## MnRhPtZn [F-43m]
r2SCAN results
maximum integrated spin magnetization within an atomic sphere: 3.93 μ_B

## BaCr₆S₈ [R3̄, rhombohedral]
r2SCAN results
maximum integrated spin magnetization within an atomic sphere: 2.91 μ_B

## Rb₃Ce₂HfSe₆ [C2/m, monoclinic]
r²SCAN+rVV10 results
maximum integrated spin magnetization within an atomic sphere: 1.10 μ_B

## MgCoCrS₄ [Imma, orthorhombic]
r2SCAN results
maximum integrated spin magnetization within an atomic sphere: 2.73 μ_B
total energy of the lowest non-AM ordering minus that of the lowest AM ordering: -31 meV per magnetic atom